Q: What does r2SCAN meta-GGA give for the theta-tantalum(III) nitride(11-20) surface (film thickness 7.3 Å) (remark: doubtful: it includes the strain energy of another functional's geometry)?
A: The surface energy is 3.45 J/m².

Task: estimate the PET-OMAD-S (machine-learned potential) result for the chalcopyrite magnesium silicon arsenide(110) surface (film thickness 6.3 Å).
Answer: surface energy 0.69 J/m²